{"compound": "a shorted capacitor of tetragonal (P4mm) BaTiO3 (001) on SrO-ended SrRuO3(001) and under Au(001)", "system": "17 cation planes thick, ending in TiO2, cubic perovskite SrRuO3 and fcc Au strained to fit the film, abrupt single-domain model, polarized away from the top interface, at the interface that the polarization points toward", "method": "r2SCAN+rVV10", "remark": "not checked against measurements", "areal density of Ti(film)–O(electrode) contacts [per nm²]": 6.4, "minimum Ti(film)–O(electrode) interatomic distance d_min [Å]": 1.81, "avg. contact length, film Ti to electrode O [Å]": 1.81, "areal density of O(film)–Sr(electrode) contacts [per nm²]": 25.4, "minimum O(film)–Sr(electrode) interatomic distance d_min [Å]": 2.84, "avg. contact length, film O to electrode Sr [Å]": 2.84}